Calculated properties

Ca2Pt2In in C2/c, (100) surface, 4.8 Å film / HSE06 / vacuum work function: 3.01 eV
HfTiCrIr in No. 139 / AM05 / electronic density of states near the Fermi level (within about 0.4 eV): 0.805 states/eV per atom / spin polarisation of the electronic states near the Fermi level: -5.61 % / maximum spin magnetic moment on a single atom: 0.230 Bohr magnetons
TiMo3Al12 in No. 8, molybdenum-site niobium (site 1 of 3), 1 in 6 / HSE06 (remark: doubtful: the average over energy may be far from the value at the Fermi level itself, and can even change the other way) / electronic density of states near the Fermi level (within about 0.4 eV): 0.228 states/eV per atom
Fe2NiGa in No. 123, neutral gallium-on-iron antisite, 32-atom cell / r2SCAN / electronic density of states near the Fermi level (within about 0.4 eV): 0.604 states/eV per atom / spin polarisation of the electronic states near the Fermi level: -45.47 % / net μ_spin per cell: 38.67 Bohr magnetons / maximum spin magnetic moment on a single atom: 2.662 Bohr magnetons